DFT results

Compound; Space group; Case; Functional; Remark; Result
Ba1 Te2; Pnma, #62; hole transport; HSE06 + spin-orbit coupling; -; "Seebeck coefficient at 900 K (doping 1e+18 per cm³) -24 μV/K; Seebeck coefficient at 900 K (doping 1e+19 per cm³) 406 μV/K; Seebeck coefficient at 900 K (doping 1e+20 per cm³) 293 μV/K; Seebeck coefficient at 900 K (doping 1e+21 per cm³) 108 μV/K"
theta-Al₂O₃; C2/m, #12; hole transport; HSE06 + spin-orbit coupling; -; "highest power factor over relaxation time (300 K) 9.3 ×10¹⁰ W/(m K² s); highest power factor over relaxation time (600 K) 23 ×10¹⁰ W/(m K² s); highest power factor over relaxation time (900 K) 33 ×10¹⁰ W/(m K² s)"
Ag2 Ga1 In1 Te4; I-42m, #121; hole transport; r2SCAN + spin-orbit coupling; The undoped crystal's own electrons and holes change the coefficient by 10 μV/K or more up to 10¹⁸ per cm³ at 300 K, up to 10¹⁹ at 600 K and up to 10²⁰ at 900 K, and the second set's often at heavier doping and lower temperature too. Those values, of which some even have their sign reversed, hang on the gap, and on giving electrons and holes the same relaxation time. r2SCAN usually makes a gap too narrow. HSE06 gives these bands a gap of 0.43 eV; "Seebeck coefficient at 300 K (doping 1e+18 per cm³) 126 μV/K; Seebeck coefficient at 300 K (doping 1e+19 per cm³) 192 μV/K; Seebeck coefficient at 300 K (doping 1e+20 per cm³) 102 μV/K; Seebeck coefficient at 300 K (doping 1e+21 per cm³) 37 μV/K"
F5 Mn1 V1; C2/c, #15; -; r2SCAN+U and HSE06; -; static permittivity 9